Calculated properties

r²SCAN predicts that cubic VNi₂₀Sn₂B₆ (Fm3̄m) has a total magnetic moment per atom of 0.03 μB per atom.
HSE06+D3 gives rhombohedral Cd₃(OH)BrCl₄ (R3̄m) a total magnetic moment per atom of 0.00 μB per atom.
r2SCAN+U predicts that triclinic La₈Mo₈O₃₅ (P1̄) has a total magnetic moment per atom of 0.00 μB per atom.
HSE06 predicts that rhombohedral HfV₄O₁₂ (R3̄) has a total magnetic moment per atom of 0.00 μB per atom.